Simulation summary

With DFT-HSE06, we obtain for interstitial C near the interface of SiO2 on the polar faces of 4H-SiC (model 3) (0.6 Å into the amorphous SiO2 from interface 2, the C face, (000-1), of 4H-SiC against SiO2, bonded to 1 C + 1 O at charge +2, bonded to 1 C + 1 H + 1 O + 1 Si at charge -2) (remark: one site in one model; a metastable level; includes a wider rearrangement of the stack; this method missed its lab check) an E_opt(+1 → 0) above EV of 4H-SiC of 1.37 eV, an energy gained by relaxing the defect in charge state 0 from the geometry of charge state +1 of 1.05 eV, an E_opt(0 → +1) above EV of 4H-SiC of -0.03 eV, an energy gained by relaxing the defect in charge state +1 from the geometry of charge state 0 of 0.35 eV and a configuration coordinate displacement ΔQ for the +1/0 transition of 1.9 amu^½ Å. Calculations on the AlH(CH₃)₂* → AlH(CH₃)* + CH₃* step on a mixed Al/Ir-terminated IrAl(110) slab carrying 7.8 co-adsorbed Cl per nm² (A = 1.02 nm²) with rev-vdW-DF2 (remark: the saddle has no imaginary mode on a rigid slab; the surface itself rearranges; the layer rearranges into a higher form than its reference, and a lower one may exist; the barrier may be too low, as DFT didn't follow the whole path) yield a breaking Al-C bond distance at the TS of 2.98 Å, a Q_ads^TS (Bader, net) of 0.62 e and a ZPE correction to Ea,fwd of 0.00 eV. With DFT-r2SCAN, we obtain for a Zn atom (bonded to 4 O; 3.31 Å from the defect) at an O vacancy with one H 4.4 Å away (charge -1; as H on metal; the missing O was bonded to 3 In; the metals nearest to the vacant site are In at 1.5 Å, In at 2.2 Å, Ga at 2.5 Å, In at 2.7 Å and In at 3.5 Å) in amorphous multicomponent oxide with In, Ga and Zn cations in a mole ratio of 3:1:2 (remark: such values missed their lab check; a learned potential made the glass; it may ionize in a larger cell; metals trap two of the electrons, and in HSE06 such forms are almost never as stable as charge +1; includes a lasting rearrangement of the glass) a ⁶⁷Zn quadrupolar coupling constant C_Q of -27.7 MHz and a ηQ of 0.28. Calculations on a Ti atom (bonded to 5 N at 1.98 to 2.47 Å, 1 O at 2.02 Å and 1 F at 2.05 Å; bonded to the added F; 0.3 Å outside the electrode's outer plane) at interstitial F (2.1 Å into the monoclinic ZrO2(010) from the electrode's outer plane) in a stack of (010)-oriented monoclinic ZrO₂ between two (001)-oriented TiN electrodes with O added at an areal density of 5.5 nm⁻² with LAK ΔSCF on r²SCAN geometries (remark: atoms' shifts narrowly missed their lab check; one small model of the interface; includes a wider rearrangement of the stack) yield a Ti 2p3/2 core-electron binding energy (CEBE) from the Fermi level, with one-line calibration to experiment of 456.15 eV and a Ti 2p CLS vs. the average BE in the defect-free electrode interior of 1.23 eV. With harmonic transition-state theory on RPBE//rev-vdW-DF2, we obtain for Si₃H₈(ads) → SiH₃SiHSiH₃(ads) + H(ads) on Si-terminated TaSi₂(10-12), CH₃-precovered at 7.9 nm⁻² (A = 1.53 nm²) (remark: the surface itself rearranges; the layer rearranges into a lower form than its reference; an adsorbed state may be short-lived; it may split as it lands; the layer has a lower arrangement that the search missed; the saddle has no imaginary mode on a rigid slab; counts from the reactant's rearranged layer; the top may be too high, as its layer is in a higher form than the reactant's; the saddle is mainly another motion than the bond's breaking; further bonds break past the saddle; the reactant is unbound in this method, so this means little) a lg(k_fwd/s⁻¹) at 200 °C of -22.5, a lg(k_fwd/s⁻¹) at 300 °C of -17.0 and a lg(k_fwd/s⁻¹) at 400 °C of -13.2. Calculations on the reaction B-N + HCl → B-Cl + H-N of one molecule with one B-N bond in amorphous sp² network of BN (in the pre-reactive complex formed at one typical 1.44 Å bond, where the B to be attacked has 3 N neighbours in the host and the leaving N binds 3 B at 110° and 119° to that bond) with r²SCAN+rVV10 (remark: the glass is a bond-switching model) yield an interatomic distance from the attacked B center to the leaving-group N of 1.44 Å, a distance between the attacked B and the Cl of the molecule of 4.07 Å, a distance between the Cl of the molecule and the transferred H of 1.30 Å and a r(leaving N···transferred H) of 3.87 Å. Calculations on Fe on La's site in hexagonal La2O3 [P-3m1] (net spin 5 μB at charge 0 and 4 μB at charge -1) with DD-r²SCAN (remark: one vibration describes it poorly; such values missed their lab check) yield an electron–phonon coupling strength (Huang–Rhys factor) in charge state 0, from the geometry of charge state -1 of 35, an effective phonon energy at charge 0, 0/-1 configuration coordinate of 53 meV, an electron–phonon coupling strength (Huang–Rhys factor) in charge state -1, from the geometry of charge state 0 of 50 and an effective phonon energy at charge -1, 0/-1 configuration coordinate of 23 meV. With ωB97M-V//ωB97X-D3(BJ), we obtain for the homogeneous gas reaction SiCl₄ + SiHCl → SiHCl₂SiCl₃ (bond insertion) (remark: this method missed its lab check on activation energies) an enthalpy of activation at 298 K (singlet pathway, from separated reactants) of 18.9 kJ mol⁻¹. Calculations on the reaction S(O)₂(OH)(OOH) + SiH(GeH₃)₃ → H₂SO₄ + SiH(GeH₃)₂(OGeH₃) in aqueous solution (solutes in molecular (undissociated) form, 1 M in pure water, implicit solvation only) with PBE0-D3(BJ)/SMD//B3LYP-D4 (remark: checked against only a few measurements) yield a G(products) − G(reactants) at 25 °C of -408.7 kJ mol⁻¹. With LAK with a full core hole on r²SCAN geometries, we obtain for an O atom (of a hydroxyl; neighbours Ga at 1.93 Å (which has 5 O), Ga at 1.93 Å (4 O); H at 0.970 Å; 0.97 Å from the defect) at interstitial H (charge +1; as a hydroxyl; nearest metals Ga at 2.5 Å, Ga at 2.5 Å, Zn at 2.9 Å, In at 3.0 Å and In at 4.0 Å) in amorphous multicomponent oxide with In, Ga and Zn cations in a mole ratio of 1:2:1 (remark: such values missed their lab check; a learned potential made the glass; includes a lasting rearrangement of the glass) an O K-edge XANES onset shift (same atom, with defect minus without) of 1.64 eV and an O K-edge absorption centroid shift relative to the same atom without the defect of 0.84 eV. With HSE06-D3(BJ) on r²SCAN+rVV10 geometries, we obtain for a bilayer of SnSSe (S-Sn-Se from the bottom) in AbC AcB stacking (stacking sequence read from the bottom up, capital letters denote anions) (remark: not checked against measurements) a ΔV (top vacuum − bottom vacuum) of 603.6 mV. Calculations on the band of the bend of OH bonded to Si (mixed with the Si-O stretch of OH bonded to Si; motion of the slab's own bonds; 2 modes per cell) at the reacting site before the step O-H* + SiMe3(NMe2) → O-SiMe3* + HNMe2 on α-cristobalite SiO2(101) with 4.9 single silanols per nm² (1.6 nm² cell) with rev-vdW-DF2 (remark: such values missed their lab check in r2SCAN+rVV10) yield an intensity-weighted band center in the harmonic approximation of 976 cm⁻¹. With one-shot HSE06 on r²SCAN+rVV10 orbitals and geometries, we obtain for an unsupported (201) nanosheet comprising 8 cationic layers of antipolar Pbca-Hf₀.₅Zr₀.₅O₂ (indexed using lattice parameters 10.0, 5.2 and 5.1 Å, alternating planes of hafnium and zirconium, uptake of 3 H₂O per 75 Å² cell on each face) (remark: this method missed its lab check; sensitive to the arrangement of H; the k-mesh can miss a band edge) a depth of the bulk valence band maximum below the higher of the two surface vacuum levels of 8.06 eV and a bulk-referenced ionization potential on the side with the lower vacuum level of 7.70 eV. With HISS, we obtain for substitutional Se on the O site in c-In₂O₃ (total magnetic moment 1 μB for q = +1 and 0 μB for q = 0) (remark: one charge is never the lowest (negative U); the host also self-traps holes; such values missed their lab check) a 0 K emission peak width (FWHM) for capture of a VBM hole by the 0 charge state of 0.36 eV. Calculations on a C atom (bonded to 3 H and C) of intact adsorbed acetic acid on bare zinc-blende ZnS(110) (adsorbed at a surface density of 0.82 × 10¹⁴ per cm²) with r²SCAN on r²SCAN+rVV10 geometries yield a net Bader charge of the carbon atom in the ground state of -0.03 e, a q_Bader(C) with the core hole (hole charge included) of -1.14 e and a Bader electrons gained by the adsorbate upon core-hole creation (overestimates the charge transfer) of 0.12. Calculations on an O3≡Si• dangling bond near the SiO₂/Si₀.₇₅Ge₀.₂₅(001) interface, with the Si₀.₇₅Ge₀.₂₅ pseudomorphically strained to Si (3.6 Å into the amorphous SiO2 from interface 2, total charge +1, reaction: Si-H → bare Si + H on a nearby anion) with DFT-HSE06 (remark: one path at one site in one model; a carrier stays in the bands, so the reacting atoms have another charge; this method missed its lab check) yield an Ea (forward) of 3.75 eV, a backward barrier of 1.23 eV and a reaction energy of 2.52 eV. Calculations on plasma-free (thermal) ALD of Mo on Mo(111) (pulse order: CpMo(CO)2(π-allyl), O₃, H₂) (doses: 10 Pa for 2 s then 100 Pa for 10 s then 100 Pa for 10 s, with 5 s purges) with a mean-field microkinetic model on r²SCAN+rVV10//rev-vdW-DF2 (worse than guessing on published processes) (remark: this model missed its lab check; the precursor already loosens a ligand as it lands; the model has no sink for the precursor's carbon, so any that stays limits growth; saturation is unsure, as dense layers rebuild the surface; no growth of Mo, with solid MoO2 favoured; that may be false, as this functional puts deposition too far uphill) yield a net Mo deposition per ALD cycle at 100 °C of 0.00 atoms/nm² and a net Mo deposition per ALD cycle at 200 °C of 0.00 atoms/nm². With harmonic transition-state theory on optB88-vdW//rev-vdW-DF2, we obtain for the reaction Rh(CH2CHCHCH2)(Cp)* + O* → Rh(cyclo[CCHCHCHCH])(CH2CHCHCH2)* + OH* on Rh(211) precovered with 7.9 O per nm² (A = 1.78 nm²) (remark: the same calculation in rev-vdW-DF2 missed its lab check on clean surfaces' barriers; the layer rearranges into a higher form than its reference, and a lower one may exist; the barrier may be too high, as the path starts above the reactants' lowest state; the surface itself rearranges; may be too fast, as any rise to the separated fragments isn't counted) a 200 °C forward rate constant per site at unit coverages, log10(k/s⁻¹) of -5.6, a 300 °C forward rate constant per site at unit coverages, log10(k/s⁻¹) of -2.3 and a 400 °C forward rate constant per site at unit coverages, log10(k/s⁻¹) of 0.0. With RPBE, we obtain for Ru interface diffusion at the Cu(111) ∥ Ti(0001) CSL interface (4:3 surface unit cells, twist angle 30°, in-plane strain in Ti of -0.6% and -0.6%) (remark: the same calculation in r2SCAN missed its lab check; an idealized interface; metastable, as the host can rebuild around the defect; the defect probably lies lower away from the interface) a change in diffusion activation energy from bulk to boundary (direction of lowest activation energy) of -0.78 eV and a minimum Qgb plus segregation energy, relative to lattice diffusion of -1.89 eV. With r²SCAN+rVV10 on rev-vdW-DF2 geometries, we obtain for an ordered monolayer of the alkyne C8H6 (R-C≡CH → RCC* + ½ H2, R = phenyl) on bare (100)-oriented TiN surface (coverage 3.74 molecules nm⁻², 1 per surface cell) (remark: this kind of calculation missed its lab check; such changes were mostly too negative) a work function difference (coated minus uncoated) of 1.19 eV. Calculations on substitutional S on the O site paired with substitutional Zn on the Ga site in beta-Ga₂O₃ [C2/m] (charge 0, spin 1/2, on the Ga site with 4 O at a mean 1.84 Å and the O site with 3 Ga at a mean 1.91 Å, about Cs symmetry, nucleus: O with 3 Ga at 1.84 to 1.95 Å, 2.89 Å from the atom with the most spin, mean of 2 alike) with DFT-HSE06 (remark: this charge is never the stable one) yield an isotropic hyperfine parameter a for ¹⁷O of -13.7 MHz, an anisotropic ¹⁷O hyperfine coupling constant b (A∥ = a + 2b) of -7.22 MHz, a ¹⁷O quadrupole coupling constant of 5.24 MHz, a quadrupolar asymmetry parameter ηQ of 0.46, a Voronoi spin population of the atom of 0.042 electrons and a net s-electron spin within the atom's projector augmented-wave sphere of 0.002 electrons. With r²SCAN+rVV10, we obtain for the etch step (*Ge)2(*GeF)GeF + F(g) → (*Ge)2GeF2 + *GeF• (F• breaking the Ge-Ge dimer bond) on Ge(100)-(2×1):F with one F on each dimer atom (cell area 1.28 nm²) a bond length of the newly formed Ge–F bond in the product state of 1.76 Å. Calculations on a Zr self-interstitial in m-ZrO₂ (total spin moment of 0 μB in the 0 charge state and 1 μB in the -1 charge state, with a metastable structure in the 0 charge state) with DFT-r2SCAN (remark: such energies were too low in their lab check) yield a vertical photoionisation energy for electron release from charge state -1 of 0.69 eV. With rev-vdW-DF2//r²SCAN+rVV10, we obtain for the reaction Ba(NH3)* + NH3(g) → Ba(NH3)2* at a top Ba atom (originally bonded to 7 F) on (111) surface of BaF₂ (cell area 1.48 nm²) (remark: not checked against measurements) a reaction energy for uptake of the ligand of -0.32 eV. With HSE06 on r²SCAN geometries, we obtain for an O atom (bonded to 1 Ga and 3 Zn; 3.19 Å from the defect) at an O vacancy (charge +2; the missing O was bonded to 1 Ga and 2 Zn; nearest metals Zn at 1.8 Å, Ga at 2.4 Å, Zn at 2.5 Å, Zn at 2.7 Å and Ga at 2.8 Å) in amorphous multicomponent oxide with In, Ga and Zn cations in a mole ratio of 1:3:6 (remark: such values missed their lab check; a learned potential made the glass; includes a lasting rearrangement of the glass) a ¹⁷O C_Q of -2.86 MHz. Calculations on an isolated Sb adatom on the bare AlN(10-10) surface with HSE06//r²SCAN+rVV10 (remark: the same calculation in r2SCAN+rVV10 missed its lab check on barriers) yield a hopping barrier along the easiest diffusion direction of 0.728 eV. With DFT-HSE06, we obtain for F on O's site next to La on Zr's site in ZrSiO4 [I41/amd] (charge +1, spin 1/2, about C1 symmetry, nucleus: F with 1 Si at 1.65 Å, 1 La at 2.41 Å and 1 Zr at 2.48 Å, part of the defect, 5.44 Å from the atom with the most spin) (remark: the defect's images may have set the spin's place; in a test radical the isotropic part was over 25% off the all-electron value) an a_iso(¹⁹F) of -0.10 MHz and an anisotropic hf coupling A_aniso of ¹⁹F (A∥ = A_iso + 2A_aniso) of 0.42 MHz. With r²SCAN+rVV10, we obtain for an adatom of Pd on free-standing monolayer GaS (remark: the same atoms are lower as another defect; an unsure charge correction; such values missed their lab check) a charge-state transition level (-1/-2) referenced to the VBM of 3.14 eV, a charge-state transition level (-1/-2) under the CBM of -0.33 eV and a vacuum-referenced (-1/-2) charge transition level of -3.35 eV. With DFT-r2SCAN, we obtain for a regular Ga atom (as a self-trapping site) near the interface of amorphous Al2O3 on amorphous InGa3Zn2O8 (4.1 Å from interface 1 in a-InGa₃Zn₂O₈, coordinated by 4 O) (remark: one site in one model; shallow levels aren't counted) a q for E_VBM ≤ EF ≤ E_CBM in a-InGa₃Zn₂O₈ of 0.00 e. With harmonic transition-state theory on rev-vdW-DF2, we obtain for the reaction Ir(CH2CHCH2)3* → Ir(CH2CHCH2)2(CH2CCH2)* + H* on Ir(111) precovered with 5.0 O per nm² (1.61 nm² cell) (remark: this method missed its lab check on clean surfaces' barriers; may be too fast, as any rise to the separated fragments isn't counted) a lg(k_fwd/s⁻¹) at 200 °C of 9.4, a lg(k_fwd/s⁻¹) at 300 °C of 10.1 and a lg(k_fwd/s⁻¹) at 400 °C of 10.6. With PBEsol on r²SCAN geometries, we obtain for the recoil ejection of SiF from the surface of Si(100)-(2×1), with one OH and one H on each dimer, and every OH on the same side of the row, then modified (OH replaced by F: 0.8 per nm²) (kick along the outward normal to the group SiF as a whole, which has 3 Si-Si bonds to the surface and whose Si lies 2.11 Å below the highest atom, 1.18 nm² cell at 0 K) (remark: the same calculation in r2SCAN missed its lab check on differences between elements' cohesive energies) an unrelaxed removal energy of neutral SiF (all atoms fixed) of 6.37 eV. With BEEF-vdW on rescaled rev-vdW-DF2 geometries, we obtain for Cu(100) with one Cu atom 1.8 Å below the surface replaced by Mn (remark: the same calculation in rev-vdW-DF2 missed its lab check on pure metals) an E_sub (vs. free Mn atom and solid Cu) of -3.03 eV and a segregation energy E_seg with respect to the same type of site at a depth of 5.4 Å (negative if this site is favoured) of -0.03 eV.